{"compound": "a-SiO2", "system": "reaction Si-O + H2O → Si-OH + H-O of one molecule with one Si-O bond, for one representative 1.63 Å Si–O bond, attacked Si coordinated by 4 O, leaving O by 2 Si, Si–O–Si angle 142°", "method": "r2SCAN+rVV10", "remark": "a learned potential made the glass; rough, as the saddle's unstable mode wasn't resolved", "zero-point energy correction to the transition-state energy relative to the free gas and the empty glass [eV]": 0.05}
{"compound": "a-SiBCN containing 8 at.% H (Si28B24N54C8H10 cell)", "system": "reaction B-C + H2O → B-OH + H-C of one molecule with one B-C bond, local environment of one bond selected as typical: 1.61 Å long, 2 N and 1 C on the attacked B, 1 B and 3 Si on the outgoing C, whose other bonds lie at 102°, 110° and 132° to it", "method": "r2SCAN+rVV10", "remark": "the glass is a bond-switching model; other bonds change too; this glass's gap and easiest reactions may be those of defects; a higher saddle may lie on the way", "zero-point energy correction to the transition-state energy relative to the free gas and the empty glass [eV]": 0.02}